Relaxed structures from a DFT study of a 5-layer stack of H-MoTe2 in AbA BcB CaC BcB AbA stacking; sites lettered from the bottom, anions in capitals

They can include metastable forms, forms that only their symmetry keeps from distorting, and reference structures, such as a clean host or a free molecule. Many lattices were held, and may come from another functional.

A free-standing sheet (5 Mo and 10 Te atoms), relaxed in r2SCAN+rVV10:
15
Lattice="3.0624 -1.7681 0 3.0624 1.7681 0 0 0 45" pbc="T T F"
Te 0 0 6.382
Mo 2.042 0 8.178
Te 0 0 9.979
Te 2.042 0 13.545
Mo 4.083 0 15.342
Te 2.042 0 17.142
Te 4.083 0 20.702
Mo 0 0 22.5
Te 4.083 0 24.298
Te 2.042 0 27.858
Mo 4.083 0 29.658
Te 2.042 0 31.455
Te 0 0 35.021
Mo 2.042 0 36.822
Te 0 0 38.618

A free-standing sheet (5 Mo and 10 Te atoms), relaxed in rev-vdW-DF2:
15
Lattice="3.0509 -1.7614 0 3.0509 1.7614 0 0 0 45" pbc="T T F"
Te 0 0 6.531
Mo 2.034 0 8.345
Te 0 0 10.165
Te 2.034 0 13.604
Mo 4.068 0 15.42
Te 2.034 0 17.24
Te 4.068 0 20.682
Mo 0 0 22.5
Te 4.068 0 24.318
Te 2.034 0 27.76
Mo 4.068 0 29.58
Te 2.034 0 31.396
Te 0 0 34.835
Mo 2.034 0 36.655
Te 0 0 38.469

A free-standing sheet (5 Mo and 10 Te atoms), relaxed in optB86b-vdW:
15
Lattice="3.047 -1.7592 0 3.047 1.7592 0 0 0 45" pbc="T T F"
Te 0 0 6.515
Mo 2.031 0 8.33
Te 0 0 10.151
Te 2.031 0 13.596
Mo 4.063 0 15.412
Te 2.031 0 17.233
Te 4.063 0 20.682
Mo 0 0 22.5
Te 4.063 0 24.318
Te 2.031 0 27.767
Mo 4.063 0 29.588
Te 2.031 0 31.404
Te 0 0 34.849
Mo 2.031 0 36.67
Te 0 0 38.485

A free-standing sheet (5 Mo and 10 Te atoms), relaxed in LDA:
15
Lattice="3.0005 -1.7324 0 3.0005 1.7324 0 0 0 45" pbc="T T F"
Te 0 0 6.817
Mo 2 0 8.616
Te 0 0 10.422
Te 2 0 13.752
Mo 4.001 0 15.552
Te 2 0 17.358
Te 4.001 0 20.697
Mo 0 0 22.5
Te 4.001 0 24.303
Te 2 0 27.642
Mo 4.001 0 29.448
Te 2 0 31.248
Te 0 0 34.578
Mo 2 0 36.384
Te 0 0 38.183
